We ran VASP (PBE) on Al/Al(100) (T = 210 K, F = 0.1 ML/s) and found that its step-descent barrier is 0.308 eV, its log₁₀(N$_{isl}$/cm⁻²) is 12.04, its uncovered seed fraction at 1 ML is 8.57 % and its atoms embedded in the seed layer by exchange is 0.0 %.
When Au on Pd(100), at 365 K and 0.1 ML/s is calculated with DFT-PBE, the step-descent barrier is 0.502 eV.
When Ag(100) homoepitaxy under −2% strain at 210 K and a deposition rate of 0.1 ML/s is calculated with DFT-PBE, the step-descent barrier is 0.512 eV.
We ran VASP (PBE) on Ag on Pd(100), at 225 K and 0.01 ML/s and found that its step-descent barrier is 0.469 eV, its log₁₀(N$_{isl}$/cm⁻²) is 13.00, its uncovered seed fraction at 1 ML is 22.7 % and its atoms embedded in the seed layer by exchange is 0.0 %.
When the Pd(100) surface kept at 310 K and dosed with copper at 0.05 ML/s is calculated with VASP (PBE), the step-descent barrier is 0.515 eV, the log₁₀(N$_{isl}$/cm⁻²) is 13.25, the uncovered seed fraction at 1 ML is 5.96 % and the atoms embedded in the seed layer by exchange is 0.0 %.